Calculated properties

At the PBEsol level, Gd–Ce co-doped polar o-phase ZrO$_{2}$ (Pca2_1) with Gd on 6.25% and Ce on 3.12% of cation sites, compensated by vacancies on 1.56% of O sites (zero stress, one Zr$_{29}$Gd$_{2}$CeO$_{63}$ special quasirandom structure (SQS)) (remark: not checked against measurements) shows a mean optical dielectric constant of 5.51.

At the PBEsol level, aluminum-doped ZrO$_{2}$, monoclinic P21/c polymorph, 18.8% cation-site substitution, 4.69% of O sites vacant as compensation (zero stress, one Zr$_{26}$Al$_{6}$O$_{61}$ special quasirandom structure (SQS)) (remark: not checked against measurements) shows a mean optical dielectric constant of 4.94.

According to r2SCAN, tetragonal (P42/nmc) HfO2 with Sr on 3.12% of the cation sites and compensating vacancies on 1.56% of the O sites (clamped to the polar phase's (001) plane at -3% biaxial strain, in its own lowest orientation, one quasi-random Hf31SrO63 cell) (remark: not checked against measurements; the tetragonal cell is distorted, and is tetragonal only on average) has a mean optical dielectric constant of 4.67.

At the HSE06 level, monoclinic (P21/c) HfO2 with Y on 6.25% of the cation sites, Gd on 6.25% of the cation sites and compensating vacancies on 3.12% of the O sites (stress-free, one quasi-random Hf28Y2Gd2O62 cell) (remark: not checked against measurements) shows a mean optical dielectric constant of 4.16.

According to r2SCAN, cobalt-doped ZrO$_{2}$ in the polar Pca2_1 phase, Co on 3.12% of cation sites with compensating V_O on 1.56% of O sites (zero stress, one Zr$_{31}$CoO$_{63}$ special quasirandom structure (SQS)) (remark: not checked against measurements) has a mean optical dielectric constant of 5.01.

According to r2SCAN, La–Ga co-doped polar o-phase ZrO$_{2}$ (Pca2_1) with La on 3.12% and Ga on 3.12% of cation sites, compensated by vacancies on 1.56% of O sites (zero stress, one Zr$_{30}$LaGaO$_{63}$ special quasirandom structure (SQS)) (remark: not checked against measurements) has a mean optical dielectric constant of 5.01.

According to r2SCAN, tetragonal (P42/nmc) Hf0.5Zr0.5O2 with La on 12.5% of the cation sites and Nb on 12.5% of the cation sites (stress-free, one quasi-random Hf12Zr12La4Nb4O64 cell) (remark: not checked against measurements; the tetragonal cell is distorted, and is tetragonal only on average) has a mean optical dielectric constant of 4.96.

At the HSE06 level, In/Ta co-substituted HfO$_{2}$ (monoclinic, P21/c) with cation fractions of 6.25% and 6.25%, respectively (zero stress, one Hf$_{28}$In$_{2}$Ta$_{2}$O$_{64}$ special quasirandom structure (SQS)) (remark: not checked against measurements) shows a mean optical dielectric constant of 4.31.